According to rVV10, a two-dimensional structure of Ta2Mo3S5Se5 in #8 (layer number N = 1) has a formation enthalpy of -0.74 eV/atom.

According to HSE, CuPS3 in #12 has a formation enthalpy of -0.27 eV/atom.

According to r²SCAN, Cs2Li2TiSe4 in #21 has a formation enthalpy of -1.53 eV/atom.

At the r2SCAN+SOC level, Ba2TaS2Se2 in #139 (remark: doubtful: it includes the strain energy of another functional's geometry) shows a formation enthalpy of -1.88 eV/atom.

At the r2SCAN+D3(BJ) level, Sb2SSeTe in C2/m shows a formation enthalpy of -0.25 eV/atom.

At the MACE-MPA-0 (machine-learned potential) level, Hf2Ta2V3C7 in R3m shows a formation enthalpy of -0.63 eV/atom.

At the MACE-MPA-0 (machine-learned potential) level, Ca2Ni in Cmcm shows a formation enthalpy of -0.10 eV/atom.

According to HSE, V5B2C in #140 has a formation enthalpy of -0.72 eV/atom.

At the PET-OMat-S (machine-learned potential) level, Ga10AlInSb8As4 in #1 shows a formation enthalpy of -0.18 eV/atom.

According to SevenNet-0 (machine-learned potential), Fe6Co4PtNi in #99 (remark: doubtful: it relaxed to a cell whose proportions differ from the given one's by over 8%) has a formation enthalpy of -0.07 eV/atom.

According to PET-OMat-S (machine-learned potential), Nb2WRh3Al6 in #65 has a formation enthalpy of -0.60 eV/atom.

According to HSE, Sc3ZrO in #8 has a formation enthalpy of -1.22 eV/atom.

At the GGA-PBEsol level, Sn5SiGe4 in #8 shows a formation enthalpy of 0.07 eV/atom.

At the SevenNet-l3i5 (machine-learned potential) level, NaCu3ZrTeSeS2 in Cm shows a formation enthalpy of -0.71 eV/atom.

According to rVV10, Li2IrI2Br4 in #12 has a formation enthalpy of -1.04 eV/atom.

At the r²SCAN level, La3PdGe3 in #44 shows a formation enthalpy of -0.95 eV/atom.

According to GGA-PBEsol, K4AuCuAs2 in #12 has a formation enthalpy of -0.41 eV/atom.

According to PET-MAD-S 1.6 (machine-learned potential), SrCaZnAs2 in #36 has a formation enthalpy of -1.20 eV/atom.

According to r2SCAN+D3(BJ)-ATM, Cs3H2F in #71 has a formation enthalpy of -1.16 eV/atom.

According to GGA-PBEsol, Sc8BiSbTe6 in #71 has a formation enthalpy of -1.10 eV/atom.

At the vdW-DF-cx level, Cd2Zn2S3Se in Cm shows a formation enthalpy of -0.74 eV/atom.

At the PET-MAD-S 1.6 (machine-learned potential) level, Sn5CdSe6 in #12 shows a formation enthalpy of -0.45 eV/atom.

At the HSE level, Ba2ZnO3 in #15 shows a formation enthalpy of -2.32 eV/atom.

At the r2SCAN+SOC level, Sr2Cu4Ga3Sn in #115 (remark: doubtful: it includes the strain energy of another functional's geometry) shows a formation enthalpy of -0.32 eV/atom.

At the HSE level, MgGa in P-6m2 (remark: doubtful: it includes the strain energy of another functional's geometry) shows a formation enthalpy of -0.07 eV/atom. Experiment gives MgGa (I41/a) a formation enthalpy of -26 kJ/mol (referred to solid Mg and solid Ga).

According to DFT-LDA, Ca4Pb6As6O24BrCl in #147 (remark: doubtful: it includes the strain energy of another functional's geometry) has a formation enthalpy of -2.04 eV/atom.

At the GGA-PBEsol level, beta-Li3TaO4 shows a formation enthalpy of -2.58 eV/atom.

According to r2SCAN+rVV10, RaCd2As2 in #164 (remark: doubtful: it includes the strain energy of another functional's geometry) has a formation enthalpy of -0.73 eV/atom.

At the DFT-LDA level, TiCoP in #62 (remark: doubtful: it includes the strain energy of another functional's geometry) shows a formation enthalpy of -1.26 eV/atom.

According to GGA-PBEsol, Ag3Zn3In in #176 has a formation enthalpy of -0.04 eV/atom.

At the r²SCAN level, HgZn2Te3 in #44 shows a formation enthalpy of -0.44 eV/atom.

According to SCAN+rVV10, CaIrGa6 in #123 (remark: doubtful: it includes the strain energy of another functional's geometry) has a formation enthalpy of -0.48 eV/atom.